V4Ni (C2/m) (+3% biaxial strain in the (001) plane, other dimensions held) was studied in PET-OMat-S (machine-learned potential) (remark: without LO-TO splitting), where its top zone-centre optical mode equals 254 1/cm. Within rVV10, ZrHf2SSe5 (P3m1) is found to have an effective mass of electrons of 0.60 m0.